Calculated properties

When the (001) surface plane of Hf₂Ta₂Rh (space group I4/mmm, #139) is calculated with r2SCAN, the work function is 3.96 eV.
We ran r2SCAN on the (015) surface of TcNi2 (space group Immm) (no spin) and found that its surface energy is 2.73 J/m².
We ran revTPSS on W₃Si₄ (space group I4/mmm, #139) and found that its net moment is 0.00 μB per atom.
When the (0001) surface plane of Na₅Ca₂ (space group R3̄m, #166) is calculated with PBEsol, the surface energy is 0.20 J/m².
When Nb₄H₃Se₂S₆ (space group P6₃/mmc, #194) is calculated with optB88-vdW, the net moment is 0.00 μB per atom.
When Ca₃Rh₂Bi₃ (space group P4/mmm, #123) is calculated with r²SCAN+rVV10, the energy of formation is -0.72 eV per atom.
When HfWO₄ (space group I4₁/amd, #141) is calculated with r²SCAN+U, the density is 11.25 g/cm³ and the energy above competing phases is 46 meV/atom.
When Ge2Te3 (space group C2/m) is calculated with r²SCAN+rVV10, the shear modulus is 6 GPa and the Young's modulus is 15 GPa.